Simulation summary

ordered Hf1.5Ti0.5Rh in P4mm, (001) biaxial strain, ε = -2.25%
functional: hybrid DFT (HSE06)
mean atomic volume: 17.4 Å^3/atom

HfSn4S6Se4 in P3m1
functional: rVV10
mean atomic volume: 24.7 Å^3/atom

Ga2AlBN4 in P-42m
functional: DFT (LDA)
mean atomic volume: 9.6 Å^3/atom

Ti6HfSiC4 in P-6m2
functional: DFT-PBEsol
mean atomic volume: 12.5 Å^3/atom